DFT results

1. α-Sn2P2O7: PBEsol mean electron mass 0.77 electron masses
2. Ce3Co2Zn2 [No. 12]: PET-OMat-S (machine-learned potential) energy of formation -0.2 eV per atom
3. Ti2Mo2CN [No. 44], -4.5% biaxial strain in the (100) plane: LDA density of states within about 0.2 eV of the Fermi level 0.753 states/eV per atom
4. Mg4NiO5 [No. 12], spins parallel: DD-RSH-CAM net moment 0.2 μB per atom
5. Ir3Si [No. 140], -2% biaxial strain in the (110) plane: r²SCAN strain normal to the (110) plane 1.810 %
6. AgHg2GaTe4 [No. 121], -1.5% biaxial strain in the (001) plane: SCAN calculated band gap 0.0 eV
7. Mg3TaAu4 [P4/mmm]: r²SCAN volume 17 Å³ per atom
8. RbTlCu2H4 [F-43m]: r²SCAN-L calculated smallest direct gap 1.596 eV
9. ScV2 [No. 191], +2% biaxial strain in the (0001) plane: PBEsol volume 16 Å³ per atom
10. In5PAs3Sb [Imm2]: PET-OMAD-S (machine-learned potential) lowest optical phonon at the zone centre (negative if imaginary) 36.33 cm⁻¹
11. TaTi2 [No. 227]: SCAN calculated band gap 0.0 eV
12. InSc2Al4N7 [No. 160], -2% biaxial strain in the (0001) plane: PET-MAD-S 1.6 (machine-learned potential) energy relative to the unstrained cell 11.94 meV/atom, mean in-plane stress, positive in tension -8.031 GPa
13. HfTi2W2N5 [R3m]: PBEsol density of states within about 0.2 eV of the Fermi level 0.474 states/eV per atom
14. Ca2NdRuO6 [No. 225]: r²SCAN (remark: doubtful: the cell isn't fully relaxed) density of states within about 0.2 eV of the Fermi level 0.895 states/eV per atom, spin polarisation near the Fermi level 20.20 %, largest spin moment on one atom 2.357 μB
15. NaBaCdSb [No. 215]: r²SCAN energy of formation -0.5 eV per atom
16. Ti2Pt3Ni3 [No. 47]: LAK (remark: doubtful: the average over energy may be far from the value at the Fermi level itself, and can even change the other way) density of states within about 0.2 eV of the Fermi level 0.288 states/eV per atom
17. RuCu3Al4 [No. 123]: LDA density of states within about 0.2 eV of the Fermi level 0.270 states/eV per atom
18. Ruddlesden–Popper Sr3V2O7, +3.6% uniaxial strain along [100], other dimensions held: r²SCAN density of states within about 0.4 eV of the Fermi level 0.301 states/eV per atom, spin polarisation near the Fermi level 96.97 %, largest spin moment on one atom 1.022 μB, energy relative to the unstrained cell 11.80 meV/atom, uniaxial stress, positive in tension 8.124 GPa
19. Mn2FePtNi8 [Cm]: PBEsol shortest distance from Pt to its first shell of neighbours 2.508 Å, longest distance from Pt to its first shell of neighbours 2.569 Å
20. TiOsFeAl [No. 216], +3.6% biaxial strain in the (001) plane, other dimensions held: r²SCAN (remark: doubtful) mean Fermi velocity 2.574 10⁵ m/s, spin polarisation near the Fermi level -52.58 %, orbital moment of the most magnetic element 0.106 μB, energy relative to the unstrained cell 40.04 meV/atom
21. NbInF3 [Pm-3m]: SCAN energy of formation -1.8 eV per atom
22. K5LiSbAs [No. 160]: DD-r²SCANH calculated smallest direct gap 1.572 eV
23. Mn4AlC2As [P-6m2], spins ferromagnetic: HSE03 density of states within about 0.2 eV of the Fermi level 0.362 states/eV per atom, spin polarisation near the Fermi level 0.79 %, largest spin moment on one atom 3.393 μB
24. Mn2RuGa [No. 123], at 4 GPa: r²SCAN net moment 0.0 μB per atom [experiment: Mn2RuGa (C1b, F-43m): saturation moment per atom 0.1 μB (cubic film)]